First-principles data

Formula, Space group, System, Theory, Average volume per atom [Å³/atom]
Na2Se5Si2, Cmcm, ε_biax = -1.5% in the (100) plane, PET-OMat-S+D3(BJ) (machine-learned potential), 25